DFT results

Task: estimate the r²SCAN+rVV10 result for Au(100) slab, initially bare, with H surface coverage of 17.8 atoms per square nanometre (1.34 nm² surface cell) (remark: a rebuilt layer, which a real surface needn't reach).
Answer: number of severed backbonds in the slab cell 26